When MnCu3N in Pm-3m is calculated with DFT-PBEsol, the net magnetic moment is 0.77 μB/atom.
We ran DFT (r2SCAN) on Pb substituting for Ge (site 2 of 2) in Ag4CdGe2S7 in Cc (1 in 4) and found that its substitution energy is 0.91 eV.
We ran BEEF-vdW on the (010) surface of PtSbSe in Pmn21 (15.5 Å film) (remark: doubtful: it includes the strain energy of another functional's geometry) and found that its surface energy is 1.16 J/m2.
When the AuInTe2 (1 0 0) surface in P21 (6.8 Å film) is calculated with optB88-vdW (remark: doubtful: it includes the strain energy of another functional's geometry), the surface energy is 0.18 J/m2.
We ran hybrid DFT (HSE06) on the ScBiSe3 (0 1 0) surface in P21/m (7.9 Å film) and found that its electron affinity is 3.96 eV.
When the ScGaAl (0 1 0) surface in Pnma (8.1 Å film) is calculated with DFT (r2SCAN), the work function is 4.21 eV.
We ran DFT (r2SCAN) on a C-on-O substitution in cubic antiperovskite Ca3GeO (25% C) and found that its lattice constant a is 4.764 Å, its mean distance from the doped site to its 6 nearest neighbours is 2.397 Å and its change in volume per atom is 3.829 %.
When a neutral Zr-on-Pd antisite (next to 8 Pd and 4 Zr) in ZrPd6Bi in P4/mmm (32-atom cell, from the pure elements) is calculated with DFT-PBEsol, the formation energy is 1.19 eV.
We ran PET-MAD-S 1.6 (machine-learned potential) on an Y-on-La substitution (11-fold site) in La2CoGe2 in C2/m (1 in 12) and found that its substitution energy is 0.02 eV.
We ran r2SCAN+D3(BJ)-ATM on the Al2V2O7 (0 0 1) surface in C2/c (9.7 Å film) and found that its net magnetic moment is 0.18 μB/atom.
When Hf substituting for Ta (site 1 of 3) in Ta6MoC7 in C2/m (1 in 18) is calculated with PET-OMat-S (machine-learned potential), the substitution energy is -0.98 eV.
When the (10-10) surface of CaPd4Ga2Al in R-3m (6.2 Å film) is calculated with r2SCAN+D3(BJ), the density of states within about 0.2 eV of the Fermi level is 0.485 states/eV per atom.
We ran hybrid DFT (HSE06) on the Pd2Ag7 (10-10) surface in P-31m (12.8 Å film) and found that its theoretical band gap is 0.00 eV.
When a Mn-on-Si substitution in chalcopyrite ZnSiAs2 (1 in 10) is calculated with DFT-PBEsol, the net spin moment of the cell is 3 μB and the largest spin moment on one atom is 3.072 μB.
When a nanosheet of Sb4STe5 in Cm (1 layer) is calculated with SevenNet-0+D3(BJ) (machine-learned potential), the formation energy is -0.08 eV/atom.
We ran rigid-ion Morse (force field) on the orthorhombic CaTiO3 (0 0 1) surface (10.7 Å film) and found that its surface energy is 1.67 J/m2.